{"compound": "alpha-alumina", "space_group": "R-3c", "system": "point defect Ta(Al), uncharged, 2 unpaired electrons per defect, mean over crystal directions", "method": "r2SCAN + T-matrix and Boltzmann transport", "remark": "this method missed its lab check; leaves out scattering by the defect's spin or reorientation; may not be converged in the phonon mesh", "lattice heat conductivity for 1 × 10¹⁷ defects per cubic centimetre at 300 K [W/(m K)]": 39.5, "lattice thermal conductivity at 300 K for a defect concentration of 1 × 10¹⁸ cm⁻³ [W/(m K)]": 39.0, "phonon contribution to the thermal conductivity at 300 K with 1 × 10¹⁹ defects per cm³ [W/(m K)]": 35.6, "kph (300 K, defect conc. 1e20 cm⁻³) [W/(m K)]": 24.2, "phonon thermal conductivity at 300 K and a defect density of 1 × 10²¹ cm⁻³ [W/(m K)]": 9.64}
{"compound": "Ir(CH2CHCH2)(CH2CHCH) adsorbed on Ir(100)", "method": "rev-vdW-DF2", "shortest adsorbate-surface Ir-Ir bond length [Å]": 2.62, "shortest interfacial C–Ir bond, adsorbate C to surface Ir [Å]": 2.06, "longest Ir–C bond in the adsorbed species [Å]": 2.20, "longest C–C bond in the adsorbed species [Å]": 1.49}
{"compound": "Y on W's site beside an adatom of H in free-standing monolayer 2H-WS2", "method": "HSE06 hybrid DFT", "remark": "the same atoms are lower as another defect; such sites, shapes and spins missed their lab check", "shortest Y–S bond length, charge state +1 [Å]": 2.58, "atomic charge of Y by Bader partitioning, total charge +1 [e]": 1.78, "shortest H–S bond length, charge state +1 [Å]": 1.35, "height of the H atom above the outermost atomic plane (q = +1) [Å]": 1.23, "atomic charge of H by Bader partitioning, total charge +1 [e]": 0.10, "shortest Y–S bond length, charge state 0 [Å]": 2.57}
{"compound": "cubic Y2O3", "space_group": "Ia-3", "system": "Ge on Y's site, charge 0, spin 1/2, on the Y site with 6 O at a mean 2.28 Å, about C3 symmetry, nucleus: Y with 6 O at 2.27 to 2.32 Å, 5.45 Å from the atom with the most spin, mean of 3 alike", "method": "PBEsol on HSE06 geometries", "remark": "this charge is never the stable one; the isotropic part lacks core polarization", "isotropic HFCC of ⁸⁹Y [MHz]": -1.56, "A_dip(⁸⁹Y) (A∥ = A_iso + 2A_dip) [MHz]": -0.05}
{"compound": "zinc-blende SiGe", "space_group": "F-43m", "system": "P on Ge's site next to P on Si's site, an ordered alloy, charge +1, spin 1/2, about C3v symmetry", "method": "HSE06 hybrid DFT", "integrated spin density summed over all Ge sites [electrons]": 0.20, "integrated spin density summed over all P sites [electrons]": 0.60, "integrated spin density summed over all Si sites [electrons]": 0.20}
{"compound": "monoclinic (P21/c) HfO2 with La on 12.5% of the cation sites and compensating vacancies on 3.12% of the O sites, with the dopants filling adjacent cation planes in turn, normal to the polar phase's a axis", "system": "no applied stress or strain, modeled with a Hf28La4O62 cell", "method": "DFT-LDA", "remark": "not checked against measurements", "average high-frequency dielectric constant ε∞": 4.94}
{"compound": "near-interfacial O_i defect in an a-Al2O3/a-SiO2 stack", "system": "in a-SiO2, 5.6 Å from interface 1, nearest neighbours 1 O + 1 Si (q = +1) and 2 Si (q = -2)", "method": "HISS", "remark": "one site in one model; not converged with the cell's size; the same calculation in HSE06 missed its lab check", "Hubbard U of the defect level, U_eff, with q = 0 as the middle charge state [eV]": 3.70, "Hubbard U of the defect level, U_eff, with q = -1 as the middle charge state [eV]": -0.67}
{"compound": "wurtzite GaN", "space_group": "P63mc", "system": "Bi on Ga's site, charge +2, no free-carrier scattering, 1e20 defects/cm³", "method": "r2SCAN + T-matrix and Boltzmann transport", "remark": "this method missed its lab check on dopants that give free carriers; the defect's scattering is probably a little low", "average rate of phonon scattering by defects at 1 THz [ns⁻¹]": 0.26, "average rate of phonon scattering by defects at 1.5 THz [ns⁻¹]": 1.9, "average rate of phonon scattering by defects at 2 THz [ns⁻¹]": 10, "average rate of phonon scattering by defects at 3 THz [ns⁻¹]": 230, "average rate of phonon scattering by defects at 4 THz [ns⁻¹]": 62, "average rate of phonon scattering by defects at 6 THz [ns⁻¹]": 53}
{"compound": "aqueous-phase conversion of [La(C4H4O6)(H2O)7]⁺ to [La(C4H3O6)(H2O)6] with release of H2O and H⁺", "system": "ligand, in any protonation state: L-tartrate", "method": "r2SCAN-D4/SMD//B3LYP-D4 with no outer waters and a literature proton hydration energy", "remark": "the same calculation in ωB97M-V/SMD missed its lab check; the method's mean absolute error on like measurements is 4.0 log units", "negative base-10 logarithm of the acid dissociation constant at 25 °C": 11.2}
{"compound": "P4mm PbTiO3(001) slab between two NbO2-terminated SrNbO3(001) electrodes held at the same potential", "system": "17 cation planes thick, ending in PbO, cubic perovskite SrNbO3 strained to fit the film, started as one domain, polarity named as it started, planes counted from the interface that the polarization points away from", "method": "r2SCAN+rVV10", "remark": "not checked against measurements; the film split into two opposed domains, so its polarization and field are only means; the relaxation didn't fully converge", "out-of-plane polar shift between the cation and anion sublattices at cation layer 1 [Å]": 0.60, "out-of-plane polar shift between the cation and anion sublattices at cation layer 2 [Å]": 0.37, "out-of-plane polar shift between the cation and anion sublattices at cation layer 3 [Å]": 0.47, "out-of-plane polar shift between the cation and anion sublattices at cation layer 4 [Å]": 0.32, "out-of-plane polar shift between the cation and anion sublattices at cation layer 5 [Å]": 0.38, "out-of-plane polar shift between the cation and anion sublattices at cation layer 6 [Å]": 0.25}
{"compound": "B at an Ta site in a-Ni50Ta50", "system": "sample mean, one value per site", "method": "r2SCAN meta-GGA", "remark": "not checked against measurements; a learned potential made the glass; only 1 site gave a value; sites were chosen for an easy hop of the host's atom", "barrier to jump into a neighbouring Ta vacancy [eV]": 0.93}
{"compound": "Si(001)-2×1 surface without adsorbates", "system": "band of the symmetric Sn-H stretch of SnH3 bonded to Ge (one mode per cell) at the reacting site after the step SnH4(g) → SnH3* + H* (at neighbouring atoms of two dimers in one row (bare Ge and bare Ge)), 2.4 nm² surface cell", "method": "r2SCAN+rVV10", "remark": "not checked against measurements; the product may have lower forms", "absolute IR intensity A per cell (E-field perpendicular to the surface) [km/mol]": 18}
{"compound": "the reaction NiCp(NO)(g) + 23/4 O2(g) → Ni(s) + 5 CO2(g) + 1/2 N2(g) + 5/2 H2O(g)", "method": "r2SCAN+rVV10//rev-vdW-DF2", "remark": "this method missed its lab check, putting depositions too far uphill", "ΔE_rxn (electronic) [eV]": -26.34, "reaction Gibbs energy at 200 °C with all gaseous species at partial pressures of 1 bar [eV]": -26.88, "reaction Gibbs energy at 300 °C with all gaseous species at partial pressures of 1 bar [eV]": -27.02, "reaction Gibbs energy at 400 °C with all gaseous species at partial pressures of 1 bar [eV]": -27.17}
{"compound": "CoSi2", "space_group": "Fm-3m", "system": "interstitial P, most stable site, P takes a site of Co and pushes that atom out, P next to 1 Co and 8 Si, host Co displaced off the lattice sites", "method": "r2SCAN meta-GGA", "remark": "rough, from a coarse k-mesh", "relaxation volume [Å³]": 13.7}
{"compound": "amorphous In-Ga-Zn-O (In:Ga:Zn = 1:4:1)", "system": "In atom (with a share of the trapped electrons; neighbours O at 2.23, 2.24, 2.28, 2.36 and 2.45 Å; nearest metal Zn at 2.61 Å; 3.31 Å from the defect) at interstitial H (charge -1; as a hydroxyl; nearest metals Ga at 2.3 Å, Ga at 2.5 Å, Ga at 2.5 Å, Ga at 2.9 Å and In at 3.3 Å)", "method": "r2SCAN ΔSCF", "remark": "not checked against measurements; a learned potential made the glass; metals trap two of the electrons, and in HSE06 such forms are almost never as stable as charge +1; includes a lasting rearrangement of the glass; without the cell's charged background, about 0.2 eV higher per unit of positive charge", "core-electron binding energy shift ΔCEBE of In 3d from the In mean in the defect-free film [eV]": -0.74}
{"compound": "hexagonal lanthanum oxide", "space_group": "P-3m1", "system": "(N(O)–V(O)) defect complex, charge 0, spin 1/2, on the O site with 6 La at a mean 2.73 Å and the O site with 4 La at a mean 2.39 Å, about Cs symmetry, nucleus: La with 7 O at 2.35 to 2.75 Å, 3.82 Å from the atom with the most spin, mean of 2 alike", "method": "DD-PBE0 on HSE06 geometries", "integrated spin magnetization in the atom's Voronoi volume [electrons]": 0.001}
{"compound": "conversion of adsorbed Hf(NH)Cl2 to adsorbed Hf(HCl)NCl on the Hf/N-terminated HfN(100) surface", "method": "r2SCAN+rVV10//rev-vdW-DF2", "remark": "the same calculation in rev-vdW-DF2 missed its lab check", "intrinsic activation energy of the surface step, from the adsorbed reactant [eV]": 3.36}
{"compound": "monoclinic gallium oxide", "system": "point defect Re(Ga), charge +3, spin 1/2, on the Ga site with 6 O at a mean 2.00 Å, about Cs symmetry, nucleus: O with 1 Re at 1.89 Å and 2 Ga at 1.96 Å, 1.89 Å from the atom with the most spin", "method": "HSE06 hybrid DFT", "isotropic ¹⁷O hyperfine constant A_iso [MHz]": 2.52, "¹⁷O anisotropic hfi parameter (A∥ − a)/2 [MHz]": 2.43, "¹⁷O quadrupole coupling constant [MHz]": 3.40, "electric field gradient asymmetry parameter": 0.30, "integrated spin magnetization in the atom's Voronoi volume [electrons]": -0.013, "s-orbital spin population in the atom's PAW sphere [electrons]": -0.001}
{"compound": "the reaction AlH3(N(CH3)3)* → AlH2(N(CH3)3)* + H* on Al/Ir-terminated IrAl(110) precovered with 9.8 F per nm²", "system": "1.02 nm² cell", "method": "optB88-vdW//rev-vdW-DF2", "remark": "the same calculation in rev-vdW-DF2 missed its lab check on clean surfaces' barriers; the layer has a lower arrangement that the search missed; the surface itself rearranges; counts from the reactant's rearranged layer; the top may be too high, as its layer is in a higher form than the reactant's; the search may have missed a lower arrangement of the layer; may include a further rebuilding of the surface; the clean surface's value is doubtful", "ΔΔE_TS (covered − clean, each vs. gas phase) [eV]": -1.18}
{"compound": "IGZO", "space_group": "P2/m", "system": "(Mg(Zn)–Zn(Ga)) defect complex, cation-ordered structure, total magnetic moment 1 μB for q = 0 and 0 μB for q = -1", "method": "DD-r2SCAN", "remark": "such values missed their lab check", "Franck–Condon energy EFC in final charge state 0, from the ground-state geometry of initial charge state -1 [eV]": 0.92, "dimensionless Huang–Rhys coupling constant S for the defect relaxing in charge state 0 from its charge -1 geometry": 27, "effective vibrational quantum ħΩ at charge 0 along the generalized coordinate Q between charge states 0 and -1 [meV]": 28, "Franck–Condon energy EFC in final charge state -1, from the ground-state geometry of initial charge state 0 [eV]": 1.23, "dimensionless Huang–Rhys coupling constant S for the defect relaxing in charge state -1 from its charge 0 geometry": 33, "effective vibrational quantum ħΩ at charge -1 along the generalized coordinate Q between charge states 0 and -1 [meV]": 33}
{"compound": "HZO", "space_group": "Pc", "system": "(Al(Hf)–Al(Hf)) defect complex, polar orthorhombic phase, Hf and Zr in alternate (001) planes, charge -1, spin 1/2, about C1 symmetry, nucleus: Zr with 7 O at 2.05 to 2.35 Å, 3.52 Å from the atom with the most spin", "method": "r2SCAN on HSE06 geometries", "remark": "this charge is never the stable one; the isotropic part is numerically unsure by about 3 MHz; the isotropic part lacks core polarization; in a test radical the isotropic part was over 25% off the all-electron value", "a_iso(⁹¹Zr) [MHz]": 3.26}
{"compound": "low-cristobalite SiO2(101) (single-silanol coverage: 4.9 nm⁻²)", "system": "band of the O-H stretch of weakly hydrogen-bonded OH bonded to Si (the higher in wavenumber of 2 such; 2 modes per cell) at the reacting site before the step O-H* + Hf(MeCp)2Me(OMe) → O-Hf(MeCp)2Me* + MeOH, 1.6 nm² surface cell", "method": "r2SCAN+rVV10", "remark": "not checked against measurements", "absolute IR intensity A per cell (E-field perpendicular to the surface) [km/mol]": 10}
{"compound": "(La, P) co-doped monoclinic Hf0.5Zr0.5O2 (P21/c) with 3.12% La and 3.12% P on the cation sites", "system": "zero stress, one Hf15Zr15LaPO64 special quasirandom structure (SQS)", "method": "GGA-PBEsol", "remark": "not checked against measurements", "energy difference from the polar Pca2_1 phase, E − E(Pca2_1) [meV per formula unit]": -32.6}
{"compound": "4H-silicon carbide", "system": "point defect Os(Si), 4H polytype, charge +1, spin 1/2, on the quasi-cubic site of Si, about Cs symmetry, nucleus: Si with 4 C at 1.87 to 1.91 Å, 3.11 Å from the atom with the most spin, mean of 4 alike", "method": "PBEsol on HSE06 geometries", "integrated spin magnetization in the atom's Voronoi volume [electrons]": 0.019}
{"compound": "anatase TiO2", "space_group": "I41/amd", "system": "Cu on Ti's site, net spin 2 μB at charge -1 and 1 μB at charge -2", "method": "HSE06 hybrid DFT", "remark": "the carrier changes its orbital on the way; the host also self-traps holes; such barriers missed their lab check, and real ones can be far lower", "classical barrier for hole capture at charge state -2 (configuration-coordinate diagram) [eV]": 0.08, "Marcus barrier for valence-band hole capture by the -2 charge state [eV]": 0.09}
{"compound": "reaction TaCp2* → Ta(cyclo[CCHCHCHCH])(Cp)* + H* on N-terminated ε-TaN(10-11)", "method": "harmonic transition-state theory on rev-vdW-DF2", "remark": "this method missed its lab check on barriers; the barrier may be too low, as DFT didn't follow the whole path; the barrier may be far too high, as the path may not begin at the reactant's lowest pose", "lg(k_fwd/s⁻¹) at 200 °C": 9.7, "lg(k_fwd/s⁻¹) at 300 °C": 10.5, "lg(k_fwd/s⁻¹) at 400 °C": 11.1}
{"compound": "slab model of the orthorhombic Pca21 ZrO2 (011) surface (free-standing, 8 cation layers)", "system": "polar axis [001], coverage of 3 H2O per 38 Å² on each face, with 1 H⁺ per 38 Å² shifted from the positive face to the negative face", "method": "r2SCAN on r2SCAN+rVV10 geometries", "remark": "not checked against measurements", "energy above the monoclinic bulk (space group P21/c), with H2O referenced to the free molecule at 0 K [meV per cation]": -0.4}
{"compound": "elementary step NH2(ads) + O(ads) → NH(ads) + OH(ads) on D023-ZrAl3(110) (Al termination)", "method": "rev-vdW-DF2", "remark": "not checked against measurements", "reaction energy with each species adsorbed separately [eV]": 0.64}
{"compound": "zincblende ZnS(110) surface with one H2S adsorbed per surface Zn atom and 1/3 of the molecules dissociated to SH + H", "system": "band of the scissor of SH2 bonded to Zn (3 modes per cell) at the reacting site after the step S-H* + MoO2Cl2 → S-MoO2Cl* + HCl, 1.2 nm² surface cell", "method": "rev-vdW-DF2", "remark": "the product may have lower forms", "harmonic vibrational frequency (intensity-weighted average) [cm⁻¹]": 1122}
{"compound": "indium zinc oxide (amorphous, 1 In per 2 Zn)", "system": "Zn atom (bonded to 4 O at 1.87 to 2.09 Å), no defects, quench #6", "method": "LAK on r2SCAN geometries", "remark": "such values missed their lab check; a learned potential made the glass", "C_Q(⁶⁷Zn) [MHz]": 27.1}
{"compound": "conversion of adsorbed Ru(acac)3 into adsorbed Ru(CH3C(O)CHC(CH2)O)(acac)2 plus adsorbed H on Ru(10-15) covered beforehand with 5.9 CO per nm²", "system": "1.69 nm² cell, acac: acetylacetonate", "method": "rev-vdW-DF2", "C-H bond length in the transition state (breaking bond) [Å]": 1.35, "modulus of the imaginary harmonic frequency of the transition structure on a rigid slab [cm⁻¹]": 383, "q_ads(TS), net Bader charge [e]": -0.84}
{"compound": "Pb2ZrTiO6", "space_group": "R3m", "system": "Cr on Pb's site, on the 3a site with 9 O neighbours at a mean 2.77 Å", "method": "r2SCAN with HSE06 band edges", "remark": "a lower state may be missing; a further charge may be stable; this method missed its lab check", "max. stable charge state q [e]": 4, "lower limit of the stable charge states [e]": -1}